formula  space group  theory  near-Fermi-level density of states (DOS, window half-width ≈ 0.4 eV) [states/eV per atom]
YRuGa5  P4/mmm  optB88-vdW  0.336